Calculated properties

LiNiAsO4 [Pnma] by r2SCAN+U => hole mass (along a) 6.3 m_e, hole mass (along b) 7.6 m_e, hole mass (along c) 36 m_e
Fe₃RhIr [Cmcm, orthorhombic] by DFT-r2SCAN => resistivity times mean free path along worst axis 11.8 ×10⁻¹⁶ Ω m², spin polarisation of current 57 %
Pt₅CdAs [P4/mmm, tetragonal] by DFT-r2SCAN => electrons per atom (filled shells, As 4p) 3.4, band centre from the Fermi level (filled shells, As 4p) -5.54 eV
Y₃Rh₂Sn₄ [C2/m, monoclinic] by DFT-r2SCAN => states at Fermi level with spin-orbit coupling 0.54 per eV per atom
Ag₄ZrSe₄ [I-42m, tetragonal] by r2SCAN+rVV10 => bulk over shear modulus 4.40, longitudinal sound speed 3.25 km/s, transverse sound speed 1.36 km/s, mean sound speed 1.54 km/s, Debye temperature 155 K, minimum lattice thermal conductivity 0.38 W/(m K)
Ti₂FeIn [P4/mmm, tetragonal] by DFT-r2SCAN => electrons per atom (filled shells, Ti 3d) 2.9, band centre from the Fermi level (filled shells, Ti 3d) -1.94 eV, electrons per atom (filled shells, Fe 3d) 6.8, band centre from the Fermi level (filled shells, Fe 3d) -2.38 eV, electrons per atom (filled shells, In 5s) 1.1, band centre from the Fermi level (filled shells, In 5s) -6.43 eV
Mg₅Au₃Sn [P6₃/mcm, hexagonal] by DFT-r2SCAN => permittivity at 633 nm (ε1) -25, permittivity at 633 nm (ε2) 15
CaCu₉Zn₂ [I4₁/amd, tetragonal] by DFT-r2SCAN => unscreened plasma energy of free electrons 4.85 eV, least unscreened plasma energy over polarisations 4.46 eV, lowest plasmon 11.30 eV, plasmonic quality −ε1/ε2 at 633 nm 2.4, sunlight absorbed by an opaque piece 20 %, daylight through a 10 nm film 40 %
Ir₂ZnGe [P4/mmm, tetragonal] by DFT-r2SCAN => electrons per atom (filled shells, Ge 4p) 2.7, band centre from the Fermi level (filled shells, Ge 4p) -6.03 eV
Ce3Si2S8I [C2/c] by DFT-r2SCAN => energy above hull 0.0 meV/atom, cohesive energy 5.01 eV/atom, density 4.16 g/cm³, formation energy with spin-orbit coupling -1.705 eV/atom [experiment: density = 4.201 g/cm³ (monoclinic, calculated from X-ray cell)]
TaNb2C3 [C2/m] by DFT-r2SCAN (remark: metallic, and in good metals electrons carry most of the heat) => bulk over shear modulus 1.46, longitudinal sound speed 7.86 km/s, transverse sound speed 4.71 km/s, mean sound speed 5.21 km/s, Debye temperature 693 K, minimum lattice thermal conductivity 1.9 W/(m K)
Ba₂Ru₃O₁₀ [C2/m, monoclinic] by DFT-r2SCAN => elastic constant (C46) -19.2 GPa